Calculated properties

Crystal; System; Functional; Remark; Initial-state oxygen 1s core-electron binding energy minus its mean value in the film without defects [eV]; O 1s binding energy shift in the initial-state approximation, relative to the same atom without the defect [eV]
am-InGaZnO4; "O atom (bonded to 1 In and 2 Zn; 2.99 Å from the defect) at an O vacancy holding one H (charge +1; as H on metal; the missing O was bonded to 2 Ga and 2 Zn; nearest metals Zn at 1.7 Å, Ga at 1.7 Å, Ga at 2.3 Å, Zn at 2.6 Å and Zn at 3.6 Å)"; r2SCAN; "not checked against measurements; a learned potential made the glass; without the cell's charged background, about 0.2 eV higher per unit of positive charge; with the core hole its sign may differ"; -0.68; -0.11